First-principles data

AgNbF6 (space group No. 132) | r²SCAN+rVV10 | formation energy -2.87 eV atom⁻¹
Al2O3 (space group No. 36) | derived from diffusion Monte Carlo on cohesion (with LDA's fixed nodes) and from the RPA on formation and cohesion (on r²SCAN's orbitals) | cohesive-energy deficit in the random-phase approximation (RPA) 0.29 eV atom⁻¹
Ca5La (space group No. 187), (10-10) slab | r2SCAN meta-GGA | surface formation energy 0.56 J/m²
Hf5Sn3 (space group P63/mcm) | r2SCAN meta-GGA | modulus of rigidity 53 GPa | Young's modulus E 140 GPa